Calculated properties

GGA-PBEsol gives the band of the antisymmetric Mo-Cl stretch of Cl bonded to Mo (mixed with the skeletal bend at Mo bonded to two Cl, N and two O; one mode per cell) at the reacting site after the step O-MoOCl3* + NH3 → O-MoOCl2(NH2)* + HCl (earlier: MoOCl4 binds at O-H and loses Cl as HCl) on α-cristobalite SiO2(101) with a single-silanol density of 4.9 nm⁻² (1.6 nm² cell) (remark: not checked against measurements; the product may have lower forms; less sure, as it couples to atoms that were held) an IR intensity per cell with the field normal to the surface of 0.1 km/mol.